Computed values

At the DFT-r2SCAN level, the (011) facet of B$_{2}$CoMo$_{2}$ in Immm, No. 71 (non-spin-polarized) shows a surface energy σ of 3.77 J/m2.
According to DFT-r2SCAN, the (110) facet of sulvanite-type copper tantalum selenide has a surface energy σ of 0.60 J/m2.
According to DFT-r2SCAN, the (210) surface of Y2Ru2O7 in Fd-3m (remark: may be polar) has a surface energy σ of 1.83 J/m2.
At the DFT-r2SCAN level, the (001) facet of InMg$_{5}$Sc$_{2}$ in Amm2, No. 38 shows a surface energy σ of 0.88 J/m2.
According to r2SCAN+rVV10, the (211) facet of AgCa$_{2}$InTe$_{4}$ in I-42m, No. 121 (remark: perhaps lowered by a distortion) has a surface energy σ of 0.41 J/m2.
At the DFT-r2SCAN level, the (100) surface of Ag3GeO4 in P-43n shows a surface energy σ of 0.60 J/m2.
At the DFT-r2SCAN level, the (12-31) surface of Sr2Mg12Pt7 in P-6 shows a surface energy σ of 0.98 J/m2.
At the DFT-r2SCAN level, the (111) facet of Ba$_{3}$NSn in P4/mmm, No. 123 shows a surface energy σ of 0.23 J/m2.
At the DFT-r2SCAN level, the (11-22) surface of Ti5Mn7 in P-3m1 shows a surface energy σ of 1.98 J/m2.
At the DFT-r2SCAN level, the (10-1) facet of C$_{6}$TiV$_{5}$ in C2/m, No. 12 shows a surface energy σ of 1.43 J/m2.
According to r2SCAN+rVV10, the (21-30) facet of 8H-silicon carbide in P6$_{3}$mc, No. 186 has a surface energy σ of 3.64 J/m2. Experimentally, SiC (phase not stated) has a mean surface energy of 2.8 J/m² (ceramic).
At the r2SCAN+rVV10 level, the (101) facet of phosphorus trioxide in P2$_{1}$/m, No. 11 shows a surface energy σ of 0.15 J/m2.
According to DFT-r2SCAN, the (010) facet of aluminum tantalate in C2/m, No. 12 has a surface energy σ of 1.14 J/m2.
At the DFT-r2SCAN level, the (111) facet of Fe$_{13}$Tc$_{3}$ in Amm2, No. 38 shows a surface energy σ of 2.57 J/m2.
According to DFT-r2SCAN, the (213) facet of α-pentatantalum trisilicide in I4/mcm, No. 140 has a surface energy σ of 2.45 J/m2.
According to DFT-r2SCAN, the (100) facet of Cu$_{2}$MgS$_{2}$Se$_{2}$Si in C2, No. 5 (remark: may be polar) has a surface energy σ of 1.04 J/m2.
According to DFT-r2SCAN, the (111) facet of BN$_{3}$Zr$_{4}$ in Cmcm, No. 63 has a surface energy σ of 1.72 J/m2.
At the r2SCAN+U level, the (20-1) facet of O$_{7}$P$_{2}$V in C2/c, No. 15 shows a surface energy σ of 0.79 J/m2.
According to DFT-r2SCAN, the (210) facet of HoIn in Pm-3m, No. 221 has a surface energy σ of 1.11 J/m2.
According to DFT-r2SCAN, the (001) surface of Zr8O3N2 in C2/m has a surface energy σ of 1.78 J/m2.
At the DFT-r2SCAN level, the (20-25) facet of Mo$_{5}$Ta$_{2}$ in R-3m, No. 166 shows a surface energy σ of 3.31 J/m2.
According to DFT-r2SCAN, the (120) surface of Nb4Ni5Sn5 in I-4 (no spin) has a surface energy σ of 1.90 J/m2.
At the r2SCAN+rVV10 level, the (100) facet of C$_{6}$H$_{8}$N$_{4}$S in P2$_{1}$/c, No. 14 shows a surface energy σ of 0.16 J/m2.
At the DFT-r2SCAN level, the (321) facet of AuNb$_{6}$Rh in Pm-3, No. 200 shows a surface energy σ of 2.51 J/m2.